Simulation summary

We ran PET-OMat-S (machine-learned potential) on Mn2Ga2Sn in P-3m1 and found that its shear modulus (Hill average) is 41.53 GPa, its Young's modulus (Hill average) is 107.4 GPa, its elastic constant C11 is 141.7 GPa, its elastic constant C12 is 79.32 GPa, its elastic constant C13 is 24.85 GPa and its elastic constant C33 is 240.0 GPa. We ran PET-OMAD-S (machine-learned potential) on Pd3AgCu2 in P-3m1 and found that its shear modulus (Hill average) is 57.76 GPa, its Young's modulus (Hill average) is 155.1 GPa, its elastic constant C11 is 261.2 GPa, its elastic constant C12 is 122.4 GPa, its elastic constant C13 is 107.7 GPa and its elastic constant C33 is 277.3 GPa. We ran PET-MAD-S 1.6 (machine-learned potential) on ordered Mg0.75Zn0.25S0.75Te0.25 in Pm and found that its shear modulus (Hill average) is 19.06 GPa, its Young's modulus (Hill average) is 51.21 GPa, its highest zone-centre vibration of the computed cell is 336.8 cm⁻¹, its Poisson's ratio (Hill average) is 0.344, its longitudinal speed of sound in a polycrystal is 5.078 km/s and its transverse speed of sound in a polycrystal is 2.478 km/s. When Y3Sc2InN6 in Cmmm is calculated with SevenNet-0 (machine-learned potential), the shear modulus (Hill average) is 93.72 GPa, the Young's modulus (Hill average) is 239.1 GPa, the Poisson's ratio (Hill average) is 0.275, the longitudinal speed of sound in a polycrystal is 7.301 km/s, the transverse speed of sound in a polycrystal is 4.065 km/s and the elastic Debye temperature is 565.2 K.